Simulation summary

Q: What does rSCAN give for ScZn2Se3F (P-6m2) (at 4 GPa)?
A: The calculated Eg (direct) is 1.622 eV.

Task: estimate the B3LYP result for Ba2ZrTiO6 (Fm-3m) (at 5 GPa).
Answer: calculated Eg (direct) 4.162 eV

Q: What does LDA give for SnSiO4 (P2_1)?
A: The calculated Eg (direct) is 2.409 eV.

Task: estimate the GGA-PBEsol result for InGaO3 (R-3) (uniaxial strain ∥ [1-100]: -0.8%).
Answer: calculated Eg (direct) 1.616 eV
When unstrained InGaO3 (β-Ga2O3 type, C2/m) is measured, the band gap is 3.3 eV (approximate).

Q: What does HSE06@PBE give for Pb3SSe2 (P-3m1)?
A: The calculated Eg (direct) is 0.574 eV.

Q: What does BLYP give for W2MoO9 (P-3m1)?
A: The calculated Eg (direct) is 0.400 eV.

Task: estimate the r²SCAN result for InAl3P2As2 (R3m) (under an applied pressure of 4 GPa).
Answer: calculated Eg (direct) 2.513 eV

Q: What does MS2 give for SnSi5C6 (Cm) (under biaxial strain of -3% in the (001) plane)?
A: The calculated Eg (direct) is 1.705 eV.

Task: estimate the WC result for α-GeTe (R3m) (under biaxial strain of +1.6% in the (0001) plane).
Answer: calculated Eg (direct) 0.527 eV

Task: estimate the revTPSS result for PbMgSeTe (P3m1) (under an applied pressure of 3 GPa).
Answer: calculated Eg (direct) 1.137 eV

Q: What does LDA give for BaZnFeH6 (F-43m)?
A: The calculated Eg (direct) is 1.491 eV.

Q: What does HSEsol give for TiO2 (P3_121) (uniaxial strain ∥ [1-100]: +1.6%)?
A: The calculated Eg (direct) is 5.027 eV.
In experiments on unstrained TiO2 (anatase, I41/amd), the smallest direct gap is 3.5 eV.